First-principles data

At the LAK on r2SCAN geometries level, a Zn atom (neighbours O at 1.90, 1.93, 2.02 and 2.09 Å; nearest metal Zn at 2.88 Å; 2.78 Å from the defect) at interstitial H (charge 0; as H on metal; nearest metals Zn at 1.8 Å, Ga at 2.7 Å, Zn at 2.8 Å, Ga at 3.1 Å and Ga at 3.2 Å) in amorphous phase of InGaZnO4 (3 K/ps quench) (remark: a learned potential made the glass; this form is never the stable one in HSE06) shows a s-like net spin within the atom's PAW radius of -0.001 electrons, a n_p↑ − n_p↓ within the atomic PAW sphere of -0.001 electrons and a local d spin magnetization in the PAW sphere of 0.003 electrons.